Simulation summary

Calculations on a 6-layer stack of BN in Ab Bc Ca Bc Ca Bc stacking (sites lettered from the bottom, anions in capitals) with rev-vdW-DF2 (remark: not checked against measurements) yield an average electrostatic potential at the atoms of layer 2 relative to those of layer 1 (layers numbered from the bottom) of 163.0 mV, an average electrostatic potential at the atoms of layer 3 relative to those of layer 2 (layers numbered from the bottom) of 137.3 mV, an average electrostatic potential at the atoms of layer 4 relative to those of layer 3 (layers numbered from the bottom) of -130.7 mV, an average electrostatic potential at the atoms of layer 5 relative to those of layer 4 (layers numbered from the bottom) of 128.7 mV and an average electrostatic potential at the atoms of layer 6 relative to those of layer 5 (layers numbered from the bottom) of -157.1 mV.